First-principles data

| formula | space group | case | theory | remark | result |
|---|---|---|---|---|---|
| cubic yttrium oxide | - | tin at the yttrium position, 6-fold O-coordinated Y site, mean distance 2.28 Å, total magnetic moment 1 μB for q = 0 and 0 μB for q = -1 | HSE06 | one charge is never the lowest (negative U); such values missed their lab check | PL FWHM (0 K, electron capture, initial charge 0) 0.53 eV |
| 4H-SiC | P63mc | interstitial Ru, net spin 1 μB at charge +1 and 0 μB at charge 0, in a metastable form at charge +1 | DD-r2SCAN | one charge is never the lowest (negative U); such values missed their lab check | PL FWHM (0 K, electron capture, initial charge +1) 0.42 eV; emission FWHM at 0 K for hole capture in charge state 0 0.37 eV |
| beta-gallium oxide | #12 | cobalt at the gallium position, Ga site in a shell of 6 O, mean radius 2.00 Å, charge states 0 and -1 with net moments of 2 μB and 3 μB respectively, the 0 state being metastable | HISS | a lower electronic state was found; such values missed their lab check | PL FWHM (0 K, electron capture, initial charge 0) 0.66 eV |
| hafnium silicate | #141 | nitrogen at the oxygen position, M_tot = 1 μ_B at q = +2, M_tot = 0 μ_B at q = +1, metastable state at q = +1 | HSE06 | one charge is never the lowest (negative U); the same atoms are lower as another defect; such values missed their lab check | PL FWHM (0 K, electron capture, initial charge +2) 0.63 eV |
| rutile titanium dioxide | #136 | ruthenium at the titanium position, M_tot = 3 μ_B at q = +1, M_tot = 2 μ_B at q = 0, metastable state at q = +1 | DD-r2SCAN | depends on the cell's size; such values missed their lab check | PL FWHM (0 K, electron capture, initial charge +1) 0.51 eV |
| monoclinic HfO2 | P21/c | Si on Hf's site next to W on Hf's site, net spin 1 μB at charge +1 and 2 μB at charge 0, in a metastable form at charge +1 | r2SCAN | such values missed their lab check | PL FWHM (0 K, electron capture, initial charge +1) 0.51 eV |
| α-alumina | #167 | nitrogen at the oxygen position, N↑ − N↓ equivalent to 0 μB at q = +3 and 1 μB at q = +2 | HSE06 | it has rearranged away from the named sites; a lower electronic state was found; such values missed their lab check | PL FWHM (0 K, electron capture, initial charge +3) 1.15 eV |
| boron nitride | #216 | iron at the boron position, N↑ − N↓ equivalent to 5 μB at q = 0 and 4 μB at q = -1 | HSE06 | such values missed their lab check | PL FWHM (0 K, electron capture, initial charge 0) 0.55 eV; emission FWHM at 0 K for hole capture in charge state -1 0.55 eV |
| IGZO | #10 | tungsten at the indium position neighboring a gallium vacancy defect, cations ordered, In site, first shell of 6 O with mean distance 2.19 Å, m_tot = 0 μB at q = 0 and 1 μB at q = -1, metastable (not lowest-energy) state at q = 0 | HISS | the same atoms are lower as another defect; such values missed their lab check | emission FWHM at 0 K for hole capture in charge state -1 0.48 eV |
| baddeleyite (zirconia) | - | carbon at the oxygen position, 3-fold Zr-coordinated O site, mean distance 2.09 Å, total magnetic moment 0 μB for q = +6 and 1 μB for q = +5 | HISS | it has rearranged away from the named sites; one charge is never the lowest (negative U); an unsure charge correction; such values missed their lab check | PL FWHM (0 K, electron capture, initial charge +6) 0.47 eV |
| diamond cubic silicon | #227 | substitutional platinum impurity neighboring interstitial carbon, M_tot = 1 μ_B at q = +1, M_tot = 0 μ_B at q = 0, metastable state at q = +1 | r2SCAN | the same atoms are lower as another defect; the spin is unsure; such values missed their lab check | PL FWHM (0 K, electron capture, initial charge +1) 0.08 eV |
| quartz (silica) | #154 | carbon at the oxygen position neighboring interstitial potassium, N↑ − N↓ equivalent to 1 μB at q = 0 and 0 μB at q = -1 | HISS | such values missed their lab check | PL FWHM (0 K, electron capture, initial charge 0) 0.70 eV; emission FWHM at 0 K for hole capture in charge state -1 0.71 eV |
| zinc-blende ZnSe | F-43m | Ag on Zn's site, net spin 1 μB at charge 0 and 0 μB at charge -1 | r2SCAN | such values missed their lab check | PL FWHM (0 K, electron capture, initial charge 0) 0.12 eV; emission FWHM at 0 K for hole capture in charge state -1 0.11 eV |
| c-indium oxide | - | cadmium at the indium position, 6-fold O-coordinated In site, mean distance 2.19 Å, total magnetic moment 1 μB for q = 0 and 0 μB for q = -1 | HISS | such values missed their lab check | PL FWHM (0 K, electron capture, initial charge 0) 0.46 eV |
| tungstenite (tungsten disulfide) | #194 | nitrogen at the sulfur position, N↑ − N↓ equivalent to 1 μB at q = 0 and 0 μB at q = -1 | DD-r2SCAN | depends on the cell's size; such values missed their lab check | PL FWHM (0 K, electron capture, initial charge 0) 0.05 eV; emission FWHM at 0 K for hole capture in charge state -1 0.04 eV |
| diamond-cubic germanium | #227 | sulfur-vacancy complex, N↑ − N↓ equivalent to 0 μB at q = 0 and 1 μB at q = -1 | DD-r2SCAN | the spin is unsure; depends on the cell's size; such values missed their lab check | PL FWHM (0 K, electron capture, initial charge 0) 0.06 eV; emission FWHM at 0 K for hole capture in charge state -1 0.04 eV |